First-principles data

formula  symmetry  functional  result
Hf4CuIn  P4/mmm, no. 123  r²SCAN  mean Bader basin volume (Hf) 19.2 Å³; mean Bader basin volume (Cu) 18.8 Å³; mean Bader basin volume (In) 26.3 Å³
HfZr3Ge2C2  P3m1  r²SCAN  mean Bader basin volume (Hf) 13.1 Å³; mean Bader basin volume (Zr) 13.5 Å³; mean Bader basin volume (Ge) 24.2 Å³; mean Bader basin volume (C) 14.5 Å³